Calculated properties

* magnesium oxide (MgO), C incorporated on the O sublattice, charge +4, C3v symmetry, local vibrational mode: the highest of 2: r2SCAN (remark: its lab check passed, but had no case like this) isotope shift of the harmonic wavenumber (¹³C in place of ¹²C at the defect's C) -27.5 cm-1
* GaPtZr (space group P6̄2m): r²SCAN + spin-orbit coupling (remark: not checked against measurements; the phonons aren't converged; the lattice has imaginary phonons at 295 K in one or more functionals) product ρλ of resistivity and mean free path (constant mean free path, along a) 508 ×10⁻¹⁶ Ω m², product ρλ of resistivity and mean free path (constant mean free path, along c) 9.64 ×10⁻¹⁶ Ω m², product ρλ of resistivity and mean free path (constant mean free path, averaged over directions) 27.9 ×10⁻¹⁶ Ω m²